First-principles data

BuPO3H2 adsorbed on Ru(0001), with a quarter layer of O in hcp hollows (2×2), coverage 0.57 per nm², intact by r2SCAN+rVV10 => shortest bond from adsorbate O to surface Ru 2.08 Å, shortest hydrogen bond (O-H···O, from the adsorbate's H to the acceptor) 1.66 Å, largest change in P-O bond length on adsorption -0.043 Å, largest change in O-H bond length on adsorption 0.032 Å
iPrOH adsorbed on bare RuO2(110), coverage 0.85 per nm², intact by r2SCAN+rVV10 (remark: the slab's magnetism is unchecked; the slab's magnetism is probably much exaggerated) => shortest bond from adsorbate O to surface Ru 2.13 Å, shortest hydrogen bond (O-H···O, from the adsorbate's H to the acceptor) 1.88 Å, largest change in C-O bond length on adsorption 0.029 Å, largest change in O-H bond length on adsorption 0.028 Å, largest change in C-H bond length on adsorption 0.015 Å
SiCl2OC(CH3)(CHC(CH3)(O)) adsorbed on Ru/Si-terminated CsCl-type RuSi(110) by rev-vdW-DF2 => shortest bond from adsorbate O to surface Ru 2.17 Å, shortest bond from adsorbate C to surface Ru 2.20 Å, shortest bond from adsorbate Si to surface Ru 2.34 Å, shortest bond from adsorbate Cl to surface Ru 2.65 Å, longest C-C bond length within the adsorbate 1.51 Å, longest C-O bond length within the adsorbate 1.38 Å
HCOOH adsorbed on the clean RuAl(110) surface, coverage 1.00 per nm², intact by r2SCAN+rVV10 (remark: at best metastable, as a reacted form is lower in r2SCAN+rVV10) => shortest bond from adsorbate O to surface Ru 2.23 Å, shortest bond from adsorbate C to surface Ru 2.05 Å, shortest bond from adsorbate O to surface Al 1.93 Å, largest change in C-O bond length on adsorption 0.157 Å, largest change in C-H bond length on adsorption -0.007 Å, largest change in O-H bond length on adsorption -0.001 Å